{"formula": "β-tungsten diphosphide", "xc": "HISS", "density of states within about 0.2 eV of the Fermi level [states/eV per atom]": 0.132}